| Formula | Symmetry | System | Theory | Result |
|---|---|---|---|---|
| HgZn3SeTe3 | R3m, no. 160 | constrained to the HgZn3STe3 lattice | r²SCAN | lowest optical phonon at the zone centre (negative if imaginary) 19.11 cm⁻¹ |
| K4InI3Br2 | C2/m | +1% uniaxial strain along [010] | r²SCAN | lowest optical phonon at the zone centre (negative if imaginary) 12.82 cm⁻¹; mean electronic relative permittivity 3.195; long-wavelength refractive index (mean over directions) 1.788 |
| Ga3AlP2Sb2 | Cmm2, no. 35 | under uniaxial strain of +1.5% in the [001] direction | rVV10+SOC | lowest optical phonon at the zone centre (negative if imaginary) 63.43 cm⁻¹ |
| Ba4Pt | Pm-3m | - | HSE06 | lowest optical phonon at the zone centre (negative if imaginary) 43.41 cm⁻¹ |
| CoPdNi2In | P3m1, no. 156 | - | r²SCAN | lowest optical phonon at the zone centre (negative if imaginary) 110.4 cm⁻¹ |
| MgGe4O9 | C2, no. 5 | - | rigid-ion Morse (force field) | lowest optical phonon at the zone centre (negative if imaginary) -106.5 cm⁻¹ |
| ruthenium oxide | P42/mnm, no. 136 | (110)-plane biaxial strain: -1.5% | GFN1-xTB (tight binding) | lowest optical phonon at the zone centre (negative if imaginary) 158.1 cm⁻¹ |
| HgPbS2 | P-4m2, no. 115 | pressurized to 0.5 GPa | N12 | lowest optical phonon at the zone centre (negative if imaginary) 30.18 cm⁻¹ |
| rock-salt magnesium selenide | Fm-3m, no. 225 | under uniaxial strain of -2% in the [111] direction | LDA | lowest optical phonon at the zone centre (negative if imaginary) 206.9 cm⁻¹ |
| CsK2I3 | P-3m1, no. 164 | - | vdW-DF2 | lowest optical phonon at the zone centre (negative if imaginary) 39.67 cm⁻¹ |
| magnesium gallium selenide | P-42m, no. 111 | - | GGA-PBEsol | lowest optical phonon at the zone centre (negative if imaginary) 74.32 cm⁻¹ |
| Hf2NiSi2 | Immm, no. 71 | constrained to the Hf2PdSi2 lattice | SevenNet-0 (machine-learned potential) | lowest optical phonon at the zone centre (negative if imaginary) 71.90 cm⁻¹ |